First-principles data

r²SCAN run on GaTlCl5F (P1) finished: density = 4.358 g/cm^3, mean nearest-neighbor separation = 2.259 Å, a-axis lattice constant = 6.011 Å, unit-cell parameter b = 6.101 Å, lattice constant c = 6.481 Å, average distance between each F atom and its closest neighbour = 1.870 Å
GGA-PBEsol run on Zr2P2S (I4/mmm) (remark: doubtful: the cell is unstable against strain in DFT) finished: c11 = 74.68 GPa, c12 = 122.7 GPa, c13 = 46.88 GPa, c33 = 59.85 GPa, c44 = 9.55 GPa
TPSS run on Au4Ge4BiSb3 (P3m1) (remark: doubtful: it includes the strain energy of another functional's geometry) finished: formation energy per atom = 0.1 eV atom⁻¹
r²SCAN run on MoGaO4 (I41md) finished: a-axis lattice constant = 6.400 Å, lattice constant c = 6.214 Å, density = 5.993 g/cm^3, mean nearest-neighbor separation = 1.902 Å, mean separation ⟨d⟩ between gallium and its 6 closest neighbors = 1.970 Å
HISS+SOC run on Au6As2O6SeS (R3) finished: calculated energy band gap = 2.4 eV
PET-MAD-S 1.6 (machine-learned potential) run on Fr2AsCl5 (I4mm) (remark: without LO-TO splitting) finished: maximum zone-center phonon frequency (no LO-TO splitting) = 331 1/cm
r²SCAN run on C3Si5 (R3m) finished: mean density of states in a window of roughly ±0.2 eV centred on EF = 0.142 states/eV per atom
r²SCAN run on InCuZnMgS4 (I-4), under +2.25% shear between [001] and [110] (remark: without LO-TO splitting) finished: maximum zone-center phonon frequency (no LO-TO splitting) = 353 1/cm
PET-OMat-S (machine-learned potential) run on NbB4 (Immm) finished: polycrystalline shear modulus in the Voigt-Reuss-Hill approximation = 174.7 GPa, Hill-averaged Young's modulus = 417.9 GPa, Voigt-Reuss-Hill Poisson ratio ν_VRH = 0.196, polycrystalline longitudinal sound velocity = 9.708 km/s, S-wave velocity of the polycrystalline material = 5.970 km/s, ΘD (elastic) = 935.2 K
EAM (force field) run on PdAuZrMg (F-43m) finished: wavenumber of the lowest-lying optical phonon at the Brillouin zone centre (negative if imaginary) = 104.6 1/cm
HSE run on Fe2LaGe2 (I4/mmm), uniaxial [100] strain of +1.6% (remark: without LO-TO splitting) finished: maximum zone-center phonon frequency (no LO-TO splitting) = 335 1/cm
PET-MAD-S 1.6 (machine-learned potential) run on Al3PtTa2 (R-3m) finished: formation energy per atom = -0.7 eV atom⁻¹
MS1 run on Cd2SSe (R3m), -1.5% equibiaxial strain in (0001) finished: strain energy Es = 3.993 meV per atom, direction-averaged in-plane stress σip (positive for tension) = -1.403 GPa
r2SCAN+SOC run on Si2CGe (P3m1), +0.8% equibiaxial strain in (0001) finished: atomic volume = 15 Å³/atom
r²SCAN run on Al2ZnSe3S (Cm) finished: mean high-frequency relative permittivity = 5.461, mean long-wavelength refractive index = 2.337
GGA-PBEsol run on GaAlSc2N4 (C2/m), +2.4% equibiaxial strain in (001) (remark: without LO-TO splitting) finished: maximum zone-center phonon frequency (no LO-TO splitting) = 650 1/cm
r²SCAN run on MgCa2SbAs (Cmc21) finished: calculated energy band gap = 1.0 eV
AM05 run on LiO8 (Cm), under +3% shear between [010] and [100] finished: mean density of states in a window of roughly ±0.2 eV centred on EF = 0.292 states/eV per atom
r²SCAN run on Cu2Sr (Fd-3m) finished: atomic volume = 19 Å³/atom
HSE run on AlBiO3 (P4mm) finished: a-axis lattice constant = 3.613 Å, lattice constant c = 4.516 Å, density = 8.000 g/cm^3, mean nearest-neighbor separation = 1.922 Å, smallest first-neighbour distance of aluminum = 1.765 Å, longest Al–neighbour distance in the first coordination sphere = 1.883 Å [experiment: AlBiO3 (perovskite, R3c): density 8.201 g/cm³ (from unit-cell volume)]
HSE run on RuLu2Ca (P4/mmm) finished: calculated energy band gap = 0.0 eV
GGA-PBEsol run on Al2Ga3InN6 (P-4m2) finished: ΘD (elastic) = 611.5 K
GGA-PBEsol run on AlY2LaN (P4/mmm) finished: compression modulus = 85 GPa
MACE-MPA-0 (machine-learned potential) run on Al2Mo3Fe (P3m1) (remark: not the ground state) finished: atomic volume = 14 Å³/atom